DFT results

OH-terminated α-cristobalite SiO2(101) bearing 4.9 single Si–OH groups per square nanometer, C atom (in C6H19GaN3; bonded to 3 H and N; C-N 1.48 Å; one of 2 alike) of reacted Ga(NMe2)3 (turned into C6H19GaN3 (with H from the slab, on O)), 0.61 nm⁻² coverage; r²SCAN on r²SCAN+rVV10 geometries (remark: other products may be lower); C Bader charge (ground state): 0.30 e; Bader charge of C with the core hole (hole charge included): -0.79 e; core-hole-induced increase in the adsorbate's Bader electron count (overestimates CT): 0.08; highest minus lowest initial-state C 1s core-level shift (CLS) among like atoms: 0.22 eV